Computed values

Q: What does r²SCAN+rVV10 with HSE06 band edges give for the YGe3(010)/tetragonal barium titanate (100) contact (remark: this method failed a lab check: a barrier's change between two metals on one substrate)?
A: The electron Schottky barrier is 0.06 eV and the hole Schottky barrier is 3.22 eV.

Task: estimate the r²SCAN+rVV10 with HSE06 band edges result for monolayer MoSSe (S side down) in contact with PtTe (remark: this method failed a lab check: a barrier's change between two contacts, against spectra).
Answer: electron Schottky barrier 0.572 eV and hole Schottky barrier 1.375 eV

Task: estimate the r²SCAN result for P in place of Ge at the interface of PdGe(001) on Ge(111) (1.2×10¹⁴ per cm²) (remark: the Fermi level reaches a band edge; an idealized interface; this method failed its lab check).
Answer: ΦBn 0.32 eV and p-type SBH 0.03 eV

Q: What does r²SCAN+rVV10 with HSE06 band edges give for palladium(111) bonded to cadmium fluoride (111) (fluorite type)?
A: The electron Schottky barrier is 1.11 eV.

Task: estimate the r²SCAN+rVV10 with HSE06 band edges result for ruthenium(0001) bonded to lead(II) oxide (001) (litharge type).
Answer: electron Schottky barrier 0.68 eV

Q: What does r²SCAN with HSE06 band edges give for In2AsP(001) contacted by molybdenum disilicide (remark: this method failed a lab check: a barrier's change between two contacts on one III–V crystal; this method failed a lab check: a barrier's change between two nitrides or other such compounds on Si or Ge)?
A: The electron Schottky barrier is -0.03 eV and the hole Schottky barrier is 0.79 eV.

Task: estimate the r²SCAN with HSE06 band edges result for 6H-SiC(0001) contacted by Hf5Ga3 (remark: this method failed its lab check).
Answer: electron Schottky barrier 0.76 eV and hole Schottky barrier 2.15 eV

Task: estimate the r²SCAN+rVV10 with HSE06 band edges result for the TiW(110) [bcc (110)]/magnesium germanium phosphide (110) contact (remark: this method failed a lab check: a barrier's change between two metals on one substrate).
Answer: electron Schottky barrier 0.70 eV and hole Schottky barrier 1.39 eV

Q: What does r²SCAN with HSE06 band edges give for YCu2 on AlN(0001) (remark: this method failed its lab check)?
A: The electron Schottky barrier is 2.64 eV and the hole Schottky barrier is 2.97 eV.

Task: estimate the r²SCAN+rVV10 with HSE06 band edges result for the ScRh3(111)/gallium phosphate (0001) contact (remark: this method failed a lab check: a barrier's change between two metals on one substrate).
Answer: electron Schottky barrier 2.50 eV and hole Schottky barrier 4.21 eV

Q: What does r²SCAN with hybrid band edges give for an amorphous Hf0.7Ti0.3O1.45N0.36 gate dielectric on monolayer tungsten diselenide (remark: a learned potential made the glass; this method failed its lab check)?
A: The conduction band step from the semiconductor to the insulator is 0.679 eV and the valence band step from the insulator to the semiconductor is 1.654 eV.

Task: estimate the r²SCAN+rVV10 with HSE06 band edges result for the trinickel silicide (111)/lanthanum oxyfluoride (101) contact (remark: this method failed a lab check: a barrier's change between two metals on one substrate).
Answer: electron Schottky barrier 3.34 eV and hole Schottky barrier 3.05 eV

Q: What does r²SCAN+rVV10 with HSE06 band edges give for the PtSn(10-10)/rhombohedral molybdenum disulfide (0001) contact (remark: this method failed a lab check: a barrier's change between two metals on one substrate)?
A: The electron Schottky barrier is 0.46 eV and the hole Schottky barrier is 0.95 eV.

Q: What does r²SCAN with HSE06 band edges give for MgPd on Si(111) (remark: this method failed its lab check)?
A: The electron Schottky barrier is 0.69 eV and the hole Schottky barrier is 0.43 eV.

Task: estimate the r²SCAN+rVV10 with HSE06 band edges result for CuAu(101) on Si3N4(0001) (α-silicon nitride structure).
Answer: electron Schottky barrier 3.97 eV

Task: estimate the r²SCAN with HSE06 band edges result for 6H-SiC(0001) contacted by ScNiSi (remark: this method failed its lab check).
Answer: electron Schottky barrier 0.77 eV and hole Schottky barrier 2.14 eV

Q: What does r²SCAN+rVV10 with HSE06 band edges give for the nickel nitride (0001)/cesium chloride (110) contact (remark: this method failed a lab check: a barrier's change between two metals on one substrate)?
A: The electron Schottky barrier is 2.23 eV and the hole Schottky barrier is 4.36 eV.

Task: estimate the r²SCAN+rVV10 with HSE06 band edges result for rhenium(0001) bonded to yttrium orthosilicate (−111) (X2 oxyorthosilicate type).
Answer: electron Schottky barrier 3.00 eV

In the lab, TiN on HfO2 shows a Schottky barrier for electrons of 2.55 eV (film, thick HfO2 on thin SiO2, zero-field extrapolation, internal photoemission).
Q: What does r²SCAN+rVV10 with HSE06 band edges give for titanium nitride (001) bonded to hafnium oxide (100) (polar orthorhombic hafnia structure)?
A: The electron Schottky barrier is 1.58 eV.

Q: What does r²SCAN+rVV10 with HSE06 band edges give for C2/c Cu6Sn5(001) on Cmce P(010) (remark: this method failed a lab check: a barrier's change between two metals on one substrate)?
A: The electron Schottky barrier is 0.27 eV and the hole Schottky barrier is 0.12 eV.

Q: What does r²SCAN with hybrid band edges give for an amorphous La0.9Zr0.1O1.13N0.28 gate dielectric on gallium nitride (remark: a learned potential made the glass; this method failed a lab check: barrier for electrons)?
A: The conduction band step from the semiconductor to the insulator is 1.135 eV.

Task: estimate the r²SCAN+rVV10 with HSE06 band edges result for palladium(001) bonded to TiO2-terminated barium titanate (001) (cubic perovskite type).
Answer: electron Schottky barrier 0.51 eV

Q: What does r²SCAN with hybrid band edges give for an amorphous La0.6Mg0.4O0.79N0.34 gate dielectric on gallium nitride (remark: a learned potential made the glass; this method failed a lab check: barrier for electrons)?
A: The conduction band step from the semiconductor to the insulator is 0.649 eV.

Q: What does HSE06 give for B_Ge substitutional impurity at the Y3Ge5(0001)∥Ge(111) interface (1.2×10¹⁴ cm⁻²) (remark: an idealized interface; the same calculation in r2SCAN failed its lab check)?
A: The ΦBn is 0.53 eV and the p-type SBH is 0.22 eV.